{"formula": "diamond cubic Si", "sg": "Fd-3m", "case": "Au on Si's site next to interstitial vanadium (V, which isn't a vacancy), charge -1, spin 3/2, about C3v symmetry, nucleus: Si with 4 Si at 2.36 to 2.43 Å and 1 V at 2.72 Å, 2.72 Å from the atom with the most spin, mean of 3 alike", "xc": "DD-PBE0 on HSE06 geometries", "remark": "sensitive to the k-mesh", "net unpaired spin inside the atomic Voronoi polyhedron [electrons]": 0.085}
{"formula": "bixbyite Y2O3", "case": "substitutional Hf impurity at the Y site complexed with a substitutional N impurity at the O site (Hf_{Y}–N_{O}), charge +1, spin 1/2, on the Y site with 6 O at a mean 2.28 Å, about C1 symmetry, nucleus: Y with 5 O at 2.24 to 2.33 Å and 1 N at 2.40 Å, 2.4 Å from the atom with the most spin", "xc": "r²SCAN on HSE06 geometries", "net unpaired spin inside the atomic Voronoi polyhedron [electrons]": -0.004}
{"formula": "rutile SnO2", "case": "substitutional Ag impurity at the Sn site (Ag_{Sn}), charge 0, spin 1/2, about C2h symmetry, nucleus: Sn with 6 O at 2.02 to 2.07 Å, 3.21 Å from the atom with the most spin, mean of 2 alike", "xc": "r²SCAN on HSE06 geometries", "net unpaired spin inside the atomic Voronoi polyhedron [electrons]": -0.001}
{"formula": "α-Al2O3", "case": "substitutional Hf impurity at the Al site complexed with a substitutional N impurity at the O site (Hf_{Al}–N_{O}), charge +1, spin 1/2, about C1 symmetry, nucleus: Al with 5 O at 1.81 to 2.04 Å and 1 N at 1.93 Å, 1.93 Å from the atom with the most spin", "xc": "DFT-HSE06", "net unpaired spin inside the atomic Voronoi polyhedron [electrons]": 0.000, "l = 0 projected spin population in the atom's PAW sphere [electrons]": -0.003, "spin-up minus spin-down p occupation in the atom's PAW sphere [electrons]": -0.003, "d-projected spin magnetization within the atom's PAW sphere [electrons]": 0.001}
{"formula": "tetragonal ZrSiO4", "sg": "I41/amd, tetragonal", "case": "oxygen–silicon divacancy (V_{O}–V_{Si}), charge -3, spin 1/2, about Cs symmetry, nucleus: Zr with 7 O at 2.00 to 2.36 Å, 3.71 Å from the atom with the most spin", "xc": "DFT-HSE06", "net unpaired spin inside the atomic Voronoi polyhedron [electrons]": 0.180, "l = 0 projected spin population in the atom's PAW sphere [electrons]": 0.015, "spin-up minus spin-down p occupation in the atom's PAW sphere [electrons]": 0.003, "d-projected spin magnetization within the atom's PAW sphere [electrons]": 0.088, "f-orbital spin population in the atom's PAW sphere [electrons]": 0.001}
{"formula": "m-HfO2", "case": "substitutional In impurity at the Hf site complexed with a substitutional Ta impurity at the Hf site (In_{Hf}–Ta_{Hf}), charge -1, spin 1/2, about C1 symmetry, nucleus: Ta with 7 O at 2.01 to 2.23 Å, part of the defect and with the most spin", "xc": "DD-PBE0 on HSE06 geometries", "net unpaired spin inside the atomic Voronoi polyhedron [electrons]": 0.676}
{"formula": "zinc blende InP", "sg": "F-43m, cubic", "case": "substitutional Mg impurity at the In site complexed with the P vacancy (Mg_{In}–V_{P}), charge +1, spin 1/2, about C3v symmetry, nucleus: P with 4 In at 2.55 to 2.56 Å, 6.29 Å from the atom with the most spin, mean of 3 alike", "xc": "DFT-HSE06", "remark": "this charge is never the stable one", "net unpaired spin inside the atomic Voronoi polyhedron [electrons]": 0.007, "l = 0 projected spin population in the atom's PAW sphere [electrons]": 0.001, "spin-up minus spin-down p occupation in the atom's PAW sphere [electrons]": 0.004}
{"formula": "diamond-cubic Ge", "sg": "Fd-3m", "case": "Mn on Ge's site, at the measured lattice, charge -1, spin 2, about Cs symmetry, nucleus: Ge with 3 Ge at 2.42 to 2.46 Å and 1 Mn at 2.46 Å, 2.46 Å from the atom with the most spin, mean of 2 alike", "xc": "r²SCAN on HSE06 geometries", "net unpaired spin inside the atomic Voronoi polyhedron [electrons]": -0.030}
{"formula": "β-Ga2O3", "sg": "C2/m", "case": "Ca on Ga's site next to a vacancy of O, charge +3, spin 1, on the Ga site with 4 O at a mean 1.84 Å and the O site with 3 Ga at a mean 1.91 Å, about C1 symmetry, nucleus: Ga with 6 O at 1.92 to 2.07 Å, 2.07 Å from the atom with the most spin, mean of 2 alike", "xc": "r²SCAN on HSE06 geometries", "net unpaired spin inside the atomic Voronoi polyhedron [electrons]": -0.007}
{"formula": "hafnon (HfSiO4)", "case": "substitutional P impurity at the Si site complexed with a substitutional Ti impurity at the Hf site (P_{Si}–Ti_{Hf}), charge -2, spin 1/2, about C1 symmetry, nucleus: O with 1 Si at 1.62 Å, 1 Ti at 2.11 Å and 1 Hf at 2.21 Å, 2.11 Å from the atom with the most spin", "xc": "r²SCAN on HSE06 geometries", "net unpaired spin inside the atomic Voronoi polyhedron [electrons]": 0.014}
{"formula": "4H-SiC", "case": "substitutional F impurity at the C site complexed with a substitutional Sc impurity at the Si site (F_{C}–Sc_{Si}), 4H polytype, charge -1, spin 1/2, on the hexagonal site of Si and the quasi-cubic site of C, about Cs symmetry, nucleus: F with 1 Si at 1.61 Å and 1 Sc at 2.02 Å, part of the defect, 2.02 Å from the atom with the most spin", "xc": "r²SCAN on HSE06 geometries", "net unpaired spin inside the atomic Voronoi polyhedron [electrons]": 0.052}
{"formula": "C", "sg": "Fd-3m", "case": "Li on C's site, charge -2, spin 1/2, about C3v symmetry, nucleus: C with 3 C at 1.47 to 1.50 Å and 1 Li at 1.70 Å, 2.8 Å from the atom with the most spin, mean of 3 alike", "xc": "r²SCAN on HSE06 geometries", "net unpaired spin inside the atomic Voronoi polyhedron [electrons]": 0.077}